DFT results

According to PBEsol, hexagonal NaSnN (sodium tin nitride) [P6_3mc] (-2% uniaxial strain along [0001]) has an energy difference ΔE with respect to the unstrained lattice of 2.054 meV atom⁻¹ and a uniaxial stress (tension positive) of -1.802 GPa.